Within WC, HfZrSnO6 (P3m1) (external pressure of 5 GPa) is found to have a calculated energy gap of 2.58 eV.